crystal  symmetry  theory  result
MnPa2S6  Pnnm, orthorhombic  r²SCAN+rVV10  mean Bader basin volume (Mn) 11.2 Å³; mean Bader basin volume (Pa) 18.8 Å³; mean Bader basin volume (S) 28.8 Å³
Na2PuSnTe4  P2/m  r²SCAN+rVV10  mean Bader basin volume (Na) 10.2 Å³; mean Bader basin volume (Pu) 23.0 Å³; mean Bader basin volume (Sn) 23.4 Å³; mean Bader basin volume (Te) 46.5 Å³
TaWAl2  Pm, monoclinic  DFT-r2SCAN  mean Bader basin volume (Ta) 18.0 Å³; mean Bader basin volume (W) 23.0 Å³; mean Bader basin volume (Al) 11.2 Å³
La3Au7Ge4  C2/m  DFT-r2SCAN  mean Bader basin volume (La) 21.1 Å³; mean Bader basin volume (Au) 22.5 Å³; mean Bader basin volume (Ge) 18.3 Å³